Within HISS, a neutral Fe antisite on the Ni site (site 1 of 2) in FeNi₆Pd (P-6m2, #187) (24-atom cell) is found to have a maximum atom-resolved spin moment of 3.355 μ_B.
A neutral vacant Zn site (site 5 of 7) in ordered Cd₀.₁₂₅Zn₀.₈₇₅S₀.₇₅Se₀.₂₅ (P1, #1) (32-atom cell) was studied in AM05 (remark: doubtful: the moment doesn't fit the electron count, so bands are partly filled on this k-mesh), where its total spin magnetic moment of the cell equals 0.991 μ_B and its maximum atom-resolved spin moment equals 0.261 μ_B.
A Zn-for-Cd substitution (site 4 of 6) in Cd₆HgSe₇ (R3m, #160) (1 in 18) was studied in vdW-DF2 (remark: doubtful: it includes the strain energy of another functional's geometry), where its energy of substitution equals -0.18 eV.
Within vdW-DF-cx, Ag₃AuLa₃ (Imm2, #44) is found to have a N(E) within ~0.2 eV of EF of 0.931 states/eV per atom.
A neutral Ni antisite on the As site in As₂Ni₄Y (P4₂/mnm, #136) (28-atom cell, from the pure elements) was studied in PBEsol, where its formation enthalpy equals 2.05 eV.
A neutral Sc-on-Au antisite in Sc5Pd2Au (I4/mcm) (32-atom cell, from the pure elements) was studied in vdW-DF-C09 (remark: doubtful: it includes the strain energy of another functional's geometry), where its formation enthalpy equals 2.12 eV.
A Br-for-Te substitution (site 1 of 4) in Cd₇Se₃Te₄ (R3m, #160) (1 in 12) was studied in r²SCAN+D4, where its theoretical maximum gap around the Fermi energy equals 0.439 eV and its theoretical E_gap (HOMO-LUMO) equals 0.000 eV.
Within HSE06, neutral interstitial Al in ordered In₀.₆Al₀.₄As₀.₂Sb₀.₈ (C2, #5) (30-atom cell, from the pure elements) (remark: doubtful: it includes the strain energy of another functional's geometry) is found to have a formation enthalpy of 2.67 eV.
Al₂Ru₃W (P4/mmm, #123) was studied in r2SCAN, where its lattice parameter a equals 3.019 Å, its lattice constant c equals 9.098 Å, its density ρ equals 10.83 g cm⁻³, its average nearest-neighbour interatomic distance equals 2.597 Å and its minimum atomic pair distance r_min equals 2.557 Å.
Ba8Sr4O11N (C2) was studied in TASK (remark: doubtful), where its theoretical maximum gap around the Fermi energy equals 1.397 eV.
A neutral interstitial Li atom in B₂MnO₆Ti (R-3, #148) (40-atom cell, from the pure elements) was studied in SCAN+rVV10 (remark: doubtful: it includes the strain energy of another functional's geometry), where its formation enthalpy equals 0.07 eV.
A neutral vacant La site (site 4 of 5) in In₃La₁₂Mg (P4/mmm, #123) (32-atom cell, from the pure elements) was studied in r2SCAN, where its formation enthalpy equals 1.29 eV.
Within HSE06, CuSbSe₃Sn(110) surface (P2₁/m, #11) (10.7 Å film) is found to have a theoretical energy gap of 1.32 eV.
CdHg₃Te₆Zn₂ (Pm, #6) was studied in HSE06, where its theoretical maximum gap around the Fermi energy equals 0.733 eV and its theoretical E_gap (HOMO-LUMO) equals 0.733 eV.
Within LDA, Al₅Ir₄Pt(110) surface (P4/mmm, #123) (6.2 Å film) is found to have a theoretical energy gap of 0.00 eV.
Ag₃Cu(11-20) surface (P-6m2, #187) (7.0 Å film) was studied in r²SCAN+D4 (remark: doubtful: the cells may differ in a second way, such as a distortion that only some of them made, so their differences needn't come from the stated change), where its workfunction equals 4.27 eV.